When the (100) surface of K2CaSn2S4 (space group C2/m) (6.5 Å film) is calculated with DFT (r2SCAN), the valence band maximum below the vacuum level is 4.36 eV.
We ran HSE12 on the (100) face of tetragonal Cu2InAlSe4 (space group #121) (14.2 Å film) and found that its calculated VBM–CBM gap is 1.45 eV.
When a neutral Sb-on-In antisite in In2Ga4AlSb7 (space group Imm2) (28-atom cell, from the pure elements) is calculated with DFT-PBEsol, the energy of formation is 1.36 eV.
When Gd substituting for In (site 2 of 2) in bixbyite In2O3 (space group Ia-3) (1 in 16) is calculated with hybrid DFT (HSE06) (remark: doubtful: it includes the strain energy of another functional's geometry), the substitutional energy is -4.40 eV.